| Crystal | Space group | System | Functional | Remark | Magnetic moment [μB per atom] | measured |
|---|---|---|---|---|---|---|
| Heusler MnNi2Sb | Fm-3m | (110) surface, 4.2 Å film | DFT (PBEsol) | - | 1.20 | - |
| CoNi | P4/mmm | - | DFT-LDA | - | 1.08 | Co0.5Ni0.5 (alloy, Fm-3m): saturation moment per atom = 1.14 μB |
| MnCo | Pm-3m | - | r2SCAN meta-GGA | - | 2.03 | - |
| bcc elemental iron(111) surface | Im-3m | 4.0 Å thick film | DFT-LDA | - | 2.41 | - |
| CoCu | P-6m2 | - | DFT (PBEsol) | - | 0.79 | - |
| MnZn(110) surface | Pm-3m | 6.2 Å thick film | DFT (PBE) | - | 1.65 | - |
| TiCrN₂(110) surface | P4/mmm | 8.4 Å thick film | DFT (PBE) | - | 0.68 | - |
| CoRu(001) surface | Cmcm | 11.7 Å thick film | r2SCAN+rVV10 | - | 0.84 | - |
| manganese aluminum(110) surface | P4/mmm | 11.6 Å thick film | DFT (PBEsol) | - | 1.19 | - |
| LaCo₃Ni₂ | Cmmm | - | DFT (PBEsol) | - | 0.78 | - |
| orthorhombic chromous iodide | - | 2D sheet, 1L nanosheet | r2SCAN+rVV10 | - | 1.33 | - |
| Co3Si | P63/mmc | (0001) surface, 3.9 Å film | DFT (PBEsol) | - | 1.02 | - |
| Sr₂TiMnO₆ | P4/mmm | - | WC | not the ground state | 0.30 | - |
| corundum V2O3 | R-3c | (0001) surface, 4.7 Å film | DFT (PBEsol) | - | 0.78 | - |
| D03 Fe₃Ga | - | - | DFT (PBE) | - | 1.61 | - |
| FeAlF₅(100) surface | Immm | 7.2 Å thick film | DFT (PBEsol) | - | 0.57 | - |
| cobalt metal(111) surface | Fm-3m | 18.3 Å thick film | RPBE | - | 1.70 | - |
| Fe₂CoNi(001) surface | Cmcm | 4.1 Å thick film | DFT-LDA | - | 1.99 | - |
| Fe₃Co₂ | Fmmm | - | r2SCAN meta-GGA | - | 2.32 | - |
| Fe2CoPd | P4/mmm | (110) surface, 7.8 Å film | WC | - | 2.02 | - |
| FeGa(110) surface | Pm-3m | 8.1 Å thick film | DFT (PBEsol) | - | 0.98 | - |
| orthorhombic perovskite calcium ruthenium trioxide(100) surface | - | 11.1 Å thick film | HSE06 hybrid DFT | - | 0.40 | - |
| L12 TiCo₃ | Pm-3m | - | AM05 | - | 0.62 | - |
| Fe₃Co₂Pt | P2/m | - | r2SCAN meta-GGA | - | 2.21 | - |
| AgTiGe | - | (10-10)-oriented film, thickness ≈ 12 Å, indices referred to the ordered cell, Zn substituted for the outermost Ag | WC | - | 0.09 | - |
| NiCoAl | F-43m | (110) surface, 3.9 Å film | DFT-LDA | - | 0.59 | - |
| copper | - | (110)-oriented film, thickness of about 9 Å, with substitution of the outermost Cu by Ni | r2SCAN meta-GGA | - | 0.17 | - |
| nickel | - | (0001)-oriented film, thickness of about 10 Å, with substitution of the outermost Ni by Cu | DFT (PBEsol) | - | 0.32 | - |
| Mn₃Cu₃Sn₂ | Amm2 | - | AM05 | - | 1.06 | - |
| hexagonal BaVSe3 | P63/mmc | - | r2SCAN+rVV10 | - | 0.20 | - |
| CrTiHfN₃ | Imm2 | - | r2SCAN meta-GGA | - | 0.38 | - |
| Co2Cu | P2/m | (001) surface, 12.1 Å film | DFT (PBE) | - | 1.13 | - |